First-principles data

1. Ti2BSn (P63/mmc), neutral B vacancy, 32-atom cell: SCAN average DOS within approximately ±0.4 eV of the Fermi level 0.452 states/eV per atom
2. Al2CaSi2 (P-3m1, no. 164), Al_Ca^{0} defect, +1% biaxial strain in the (0001) plane, 30-atom supercell: GGA-PBE average DOS within approximately ±0.4 eV of the Fermi level 0.199 states/eV per atom
3. NbInSe2Te2 (P2/m, no. 10), I_Te defect, 25% I substitution: r²SCAN average DOS within approximately ±0.4 eV of the Fermi level 0.381 states/eV per atom
4. WGeSi (I4mm), neutral Si vacancy, 27-atom cell: LDA average DOS within approximately ±0.4 eV of the Fermi level 0.352 states/eV per atom
5. MoTaSSe3 (P3m1, no. 156), As_Se defect (site 2 of 3), 16.7% As doping, +1% biaxial strain in the (0001) plane: rev-vdW-DF2 average DOS within approximately ±0.4 eV of the Fermi level 0.496 states/eV per atom
6. Ga2NAs (P3m1, no. 156): GGA-PBE average DOS within approximately ±0.4 eV of the Fermi level 0.136 states/eV per atom
7. Al2PN (P-4m2): r²SCAN average DOS within approximately ±0.4 eV of the Fermi level 0.055 states/eV per atom
8. HfTa2C3 (P-3m1), W substituting for Ta, 1 in 8: GGA-PBE average DOS within approximately ±0.4 eV of the Fermi level 0.296 states/eV per atom